First-principles data

r2SCAN run on beta-Ga2O3 (C2/m), Zn on Ga's site, on the Ga site with 4 O neighbours at a mean 1.84 Å, net spin 1 μB at charge 0 and 0 μB at charge -1, in a metastable form at charge -1 (remark: such barriers missed their lab check, and real ones can be far lower) finished: E_b,n (classical, CC diagram, q = 0 before capture) = 1.66 eV
DD-r2SCAN run on rutile stannic oxide, substitutional Al impurity at the Sn site, total magnetic moment 1 μB for q = 0 and 0 μB for q = -1 (remark: the carrier changes its orbital on the way; such barriers missed their lab check, and real ones can be far lower) finished: E_b,n (classical, CC diagram, q = 0 before capture) = 0.26 eV, activation barrier for capture of an electron at charge 0, Marcus model = 0.36 eV, ΔE_b for h⁺ capture (Marcus), initial charge state -1 = 0.01 eV
HSE06 run on bixbyite yttria, substitutional Sb impurity at the Y site, 6-fold O-coordinated Y site, mean distance 2.28 Å, total magnetic moment 1 μB for q = +1 and 0 μB for q = 0 (remark: one charge is never the lowest (negative U); the host also self-traps holes; such barriers missed their lab check, and real ones can be far lower) finished: classical hole trapping barrier from configuration-coordinate potential energy curves, defect charge 0 before capture = 0.39 eV, ΔE_b for h⁺ capture (Marcus), initial charge state 0 = 0.27 eV
r2SCAN run on 4H-SiC (P63mc), Ge on Si's site next to a vacancy of Si, on the quasi-cubic site of Si and the quasi-cubic site of Si, net spin 2 μB at charge -2 and 1 μB at charge -3 (remark: the spin is unsure; the pair isn't bound at some charges; such barriers missed their lab check, and real ones can be far lower) finished: E_b,n (classical, CC diagram, q = -2 before capture) = 0.00 eV, activation barrier for capture of an electron at charge -2, Marcus model = 0.00 eV
DD-r2SCAN run on wurtzite zinc(II) oxide (P6_3mc), substitutional Ni impurity at the Zn site, total magnetic moment 3 μB for q = +1 and 2 μB for q = 0 (remark: from an extrapolated curve; such barriers missed their lab check, and real ones can be far lower) finished: E_b,n (classical, CC diagram, q = +1 before capture) = 0.28 eV, classical hole trapping barrier from configuration-coordinate potential energy curves, defect charge 0 before capture = 0.03 eV
HSE06 run on β-silicon nitride, substitutional C impurity at the N site next to interstitial H, N sublattice position coordinated by 3 Si atoms, mean separation 1.73 Å, total spin magnetization 0 μB (charge state +2), 1 μB (charge state +1), metastable state of the +1 defect (remark: a lower electronic state was found; one charge is never the lowest (negative U); the pair isn't bound at some charges; one vibration describes it poorly; such barriers missed their lab check, and real ones can be far lower) finished: E_b,n (classical, CC diagram, q = +2 before capture) = 2.31 eV, classical hole trapping barrier from configuration-coordinate potential energy curves, defect charge +1 before capture = 0.41 eV
HISS run on diamond cubic Si (Fd-3m), interstitial C next to interstitial F, net spin 1 μB at charge 0 and 0 μB at charge -1 (remark: from an extrapolated curve; such barriers missed their lab check, and real ones can be far lower) finished: classical hole trapping barrier from configuration-coordinate potential energy curves, defect charge -1 before capture = 2.19 eV
r2SCAN run on rutile (titania), substitutional Hg impurity at the Ti site, total magnetic moment 1 μB for q = -1 and 0 μB for q = -2 (remark: one charge is never the lowest (negative U); depends on the cell's size; such barriers missed their lab check, and real ones can be far lower) finished: E_b,n (classical, CC diagram, q = -1 before capture) = 0.46 eV
r2SCAN run on bixbyite In2O3 (Ia-3), Se on O's site, net spin 1 μB at charge +3 and 0 μB at charge +2, in a metastable form at charge +3 (remark: it has rearranged away from the named sites; one charge is never the lowest (negative U); one charge would lose its carrier to a band; such barriers missed their lab check, and real ones can be far lower) finished: E_b,n (classical, CC diagram, q = +3 before capture) = 0.66 eV
r2SCAN run on sapphire (aluminum oxide), substitutional C impurity at the Al site next to a missing O atom, spin state with total moment 0 μB for defect charge +1 and 1 μB for defect charge 0, metastable form of the defect at charge 0 (remark: one charge is never the lowest (negative U); from an extrapolated curve; such barriers missed their lab check, and real ones can be far lower) finished: E_b,n (classical, CC diagram, q = +1 before capture) = 0.61 eV
r2SCAN run on cubic BAs (F-43m), Cu on B's site, net spin 1 μB at charge -1 and 0 μB at charge -2 (remark: such barriers missed their lab check, and real ones can be far lower) finished: E_b,n (classical, CC diagram, q = -1 before capture) = 0.75 eV, activation barrier for capture of an electron at charge -1, Marcus model = 0.80 eV, ΔE_b for h⁺ capture (Marcus), initial charge state -2 = 1.80 eV
DD-r2SCAN run on IGZO (P2/m), substitutional Li impurity at the Zn site next to a substitutional Li impurity at the Zn site, ordered-cation model, N↑ − N↓ equivalent to 0 μB at q = 0 and 1 μB at q = -1, q = -1 not in its lowest-energy configuration but a metastable one (remark: one vibration describes it poorly; such barriers missed their lab check, and real ones can be far lower) finished: classical hole trapping barrier from configuration-coordinate potential energy curves, defect charge -1 before capture = 1.06 eV
DD-r2SCAN run on zinc-blende gallium(III) arsenide, substitutional S impurity at the As site next to a missing Ga atom, total magnetic moment 2 μB for q = 0 and 1 μB for q = -1 (remark: the spin is unsure; from an extrapolated curve; such barriers missed their lab check, and real ones can be far lower) finished: E_b,n (classical, CC diagram, q = 0 before capture) = 1.59 eV, activation barrier for capture of an electron at charge 0, Marcus model = 1.74 eV, classical hole trapping barrier from configuration-coordinate potential energy curves, defect charge -1 before capture = 0.03 eV, ΔE_b for h⁺ capture (Marcus), initial charge state -1 = 0.01 eV
HISS run on monoclinic zirconium dioxide, substitutional N impurity at the O site, O sublattice position coordinated by 3 Zr atoms, mean separation 2.09 Å, total spin magnetization 0 μB (charge state +3), 1 μB (charge state +2), metastable state of the +3 defect (remark: one charge is never the lowest (negative U); a lower electronic state was found; such barriers missed their lab check, and real ones can be far lower) finished: E_b,n (classical, CC diagram, q = +3 before capture) = 2.17 eV, activation barrier for capture of an electron at charge +3, Marcus model = 2.16 eV
HSE06 run on alpha-quartz silicon dioxide (P3_221), substitutional S impurity at the O site next to a substitutional Zr impurity at the Si site, total magnetic moment 1 μB for q = +1 and 0 μB for q = 0 (remark: it has rearranged away from the named sites; one vibration describes it poorly; such barriers missed their lab check, and real ones can be far lower) finished: classical hole trapping barrier from configuration-coordinate potential energy curves, defect charge 0 before capture = 0.21 eV, ΔE_b for h⁺ capture (Marcus), initial charge state 0 = 0.09 eV
HSE06 run on diamond-cubic germanium (Fd-3m), As at a substitutional site next to Bi at a substitutional site, total magnetic moment 0 μB for q = +2 and 1 μB for q = +1 (remark: one charge is never the lowest (negative U); the pair isn't bound at some charges; such barriers missed their lab check, and real ones can be far lower) finished: classical hole trapping barrier from configuration-coordinate potential energy curves, defect charge +1 before capture = 0.09 eV
DD-r2SCAN run on ferroelectric orthorhombic hafnia, substitutional Mg impurity at the Hf site, spin state with total moment 1 μB for defect charge +1 and 0 μB for defect charge 0, metastable form of the defect at charge 0 (remark: the same atoms are lower as another defect; the carrier changes its orbital on the way; from an extrapolated curve; such barriers missed their lab check, and real ones can be far lower) finished: classical hole trapping barrier from configuration-coordinate potential energy curves, defect charge 0 before capture = 0.00 eV
HISS run on zinc-blende cadmium telluride (F-43m), interstitial H, total magnetic moment 1 μB for q = 0 and 0 μB for q = -1 (remark: one charge is never the lowest (negative U); one vibration describes it poorly; such barriers missed their lab check, and real ones can be far lower) finished: E_b,n (classical, CC diagram, q = 0 before capture) = 0.67 eV
HSE06 run on cubic indium(III) phosphide (F-43m), substitutional Ru impurity at the In site, total magnetic moment 1 μB for q = 0 and 2 μB for q = -1 (remark: such barriers missed their lab check, and real ones can be far lower) finished: E_b,n (classical, CC diagram, q = 0 before capture) = 0.02 eV, activation barrier for capture of an electron at charge 0, Marcus model = 0.02 eV, ΔE_b for h⁺ capture (Marcus), initial charge state -1 = 1.51 eV
r2SCAN run on wurtzite aluminum nitride, substitutional C impurity at the N site next to a missing Al atom, spin state with total moment 0 μB for defect charge -2 and 1 μB for defect charge -3, metastable form of the defect at charge -2 (remark: the pair isn't bound at some charges; such barriers missed their lab check, and real ones can be far lower) finished: E_b,n (classical, CC diagram, q = -2 before capture) = 1.45 eV, activation barrier for capture of an electron at charge -2, Marcus model = 1.52 eV, ΔE_b for h⁺ capture (Marcus), initial charge state -3 = 1.90 eV
HISS run on α-quartz GeO2 (P3121), B on Ge's site, net spin 2 μB at charge +1 and 1 μB at charge 0, in a metastable form at charge +1 (remark: the same atoms are lower as another defect; from an extrapolated curve; such barriers missed their lab check, and real ones can be far lower) finished: E_b,n (classical, CC diagram, q = +1 before capture) = 2.44 eV, classical hole trapping barrier from configuration-coordinate potential energy curves, defect charge 0 before capture = 0.06 eV, ΔE_b for h⁺ capture (Marcus), initial charge state 0 = 0.08 eV
r2SCAN run on HZO (Pc), substitutional Cr impurity at the Hf site, total magnetic moment 3 μB for q = -1 and 4 μB for q = -2 (remark: the host also self-traps holes; such barriers missed their lab check, and real ones can be far lower) finished: classical hole trapping barrier from configuration-coordinate potential energy curves, defect charge -2 before capture = 1.67 eV
r2SCAN run on zinc-blende gallium(III) phosphide (F-43m), substitutional Os impurity at the Ga site, total magnetic moment 1 μB for q = 0 and 2 μB for q = -1 (remark: the spin is unsure; from an extrapolated curve; such barriers missed their lab check, and real ones can be far lower) finished: E_b,n (classical, CC diagram, q = 0 before capture) = 0.27 eV, classical hole trapping barrier from configuration-coordinate potential energy curves, defect charge -1 before capture = 2.12 eV
DD-r2SCAN run on zinc-blende boron nitride, missing B atom, spin state with total moment 2 μB for defect charge +1 and 3 μB for defect charge 0, metastable form of the defect at charge +1 (remark: may be a broken-symmetry spin state; such barriers missed their lab check, and real ones can be far lower) finished: classical hole trapping barrier from configuration-coordinate potential energy curves, defect charge 0 before capture = 0.08 eV, ΔE_b for h⁺ capture (Marcus), initial charge state 0 = 0.07 eV